- the reaction SiF3* → SiF2* + F* on Si-terminated NiSi2(111): rev-vdW-DF2 (remark: this method missed its lab check) forward activation barrier from the adsorbed reactant 1.00 eV
- free-standing rutile (P42/mnm) TiO2(101) slab with 3 cation layers, bare: r²SCAN+rVV10 (remark: not checked against measurements; the k-mesh can miss a band edge) mean IE of the two faces 6.79 eV, E_vac − E_CBM averaged over both faces 4.50 eV, calculated bandgap energy (counting any surface states) 2.29 eV
- electron-impact cracking of Ru(CO)3(N2) gas to Ru(CO)2(N2)⁺ + CO + 2e⁻: CCSD(T)//ωB97X-D3(BJ) (remark: not checked against measurements; a large triples correction) thermochemical threshold at 0 K 9.03 eV
- monoclinic HfO2(-111) hydroxylated to 2.3 bridged and 2.3 terminal OH groups/nm², surface O atom (bonded to 2 Hf, and to C of the adsorbate; 0.4 Å below the adsorbate-free surface's top heavy atom) beside reacted CF2 (split into CHF (with H from the slab, on O) and F (on Hf)), coverage 0.76 per nm²: r²SCAN on r²SCAN+rVV10 geometries (remark: other products may be lower; less sure, as electrons probably drifted into a level that the hole pulls down) Bader charge of O with the core hole (hole charge included) -0.75 e
- attack of F⁻ in water that cleaves the Si–N bond at the SiH-NH corner of a Si4(NH)6 cage (a model of silicon nitride with the other corners H-capped), 3 further explicit waters, etchant at 1 mol/L, associative path: LC-ωPBE-D3(BJ)/SMD//B3LYP-D4 (remark: this method missed its lab check; the change with temperature is unreliable; ωB97M-V's Si-N barriers are far below those from measured etch rates) log10 of the per-bond transition state theory rate in s⁻¹ at 80 °C in 1 M etchant 3.1
- IrSi (iridium monosilicide) [Pnma, orthorhombic], diffusion of interstitial H: PBEsol on rescaled r²SCAN geometries (remark: not checked against measurements) [010] migration barrier ΔE_mig without zero-point vibrational energy (ZPVE) 0.44 eV, Em along [010] (incl. r2SCAN ZPE) 0.49 eV
- amorphous In-Ga-Zn-O (In:Ga:Zn = 1:3:2), Ga atom (bonded to 5 O; 3.79 Å from the defect) at an O vacancy (charge 0; the missing O was bonded to 1 In, 1 Ga and 2 Zn; nearest metals Ga at 1.5 Å, Zn at 1.5 Å, Zn at 2.3 Å, In at 2.7 Å and Ga at 3.4 Å): r²SCAN (remark: such values missed their lab check; a learned potential made the glass) C_Q(⁷¹Ga) -8.5 MHz, quadrupolar asymmetry 0.79
- amorphous Al2O3 with 7.2 OH per nm², reaction Mo(CO)6 → Mo(CO)5* + CO at a full inhibitor layer of 1-octanethiol (bound by OctSH + OH* → C8H17S* + H2O; 4.5 per nm²), 1.11 nm² cell, gas at 10 Pa: transition-state theory on r²SCAN+rVV10 (remark: not checked against measurements; from a constrained structure, not a true saddle; one patch of a glass that a learned potential made; the final products' energy is unknown; the slab has a lower form; with estimated vibrations) log10 of the site-normalized net reaction rate in s⁻¹ at 150 °C, with competing channels neglected -47.6, log10 of the site-normalized net reaction rate in s⁻¹ at 250 °C, with competing channels neglected -38.6, log10 of the site-normalized net reaction rate in s⁻¹ at 350 °C, with competing channels neglected -32.4
- gaseous MnCp(CO)2(PH3): PBE0-D3(BJ) shortest Mn-C distance, centre to ligand 1.764 Å, longest Mn-C bond length, centre to ligand 2.134 Å, d_Mn-P (central atom-ligand bond) 2.171 Å, IAO net atomic charge on the central manganese atom 0.46 e, Bader charge of the central Mn atom 0.82 e
- amorphous In-Ga-Zn oxide (In:Ga:Zn = 3:2:1), In atom (bonded to 5 O; 3.48 Å from the defect) at an O vacancy holding one H (charge -1; as H on metal; the missing O was bonded to 2 In, 1 Ga and 1 Zn; nearest metals Ga at 2.1 Å, In at 2.1 Å, Zn at 2.4 Å, In at 2.5 Å and In at 3.6 Å): r²SCAN (remark: such values missed their lab check, which had only other elements; a learned potential made the glass; metals trap two of the electrons, and in HSE06 such forms are almost never as stable as charge +1; includes a lasting rearrangement of the glass) ¹¹⁵In quadrupolar coupling constant C_Q -221 MHz, quadrupolar asymmetry 0.89
- one adsorbed Mo atom on an Fe(100) substrate: transition-state theory on RPBE (remark: the same calculation in r2SCAN+rVV10 missed its lab check on barriers) rate constant k_hop(25 °C) per path, easiest direction 1.2e+08 s⁻¹, rate constant k_hop(100 °C) per path, easiest direction 7.6e+08 s⁻¹, rate constant k_hop(250 °C) per path, easiest direction 6.5e+09 s⁻¹, rate constant k_hop(400 °C) per path, easiest direction 2.1e+10 s⁻¹
- amorphous InGaZnO4 of low density (5.24 g/cm³), In atom (bonded to 5 O at 2.06 to 2.27 Å), defect-free, quenched sample 8: HSE06 on r²SCAN geometries (remark: such values missed their lab check, which had only other elements; a learned potential made the glass) ¹¹⁵In quadrupolar coupling constant C_Q -197 MHz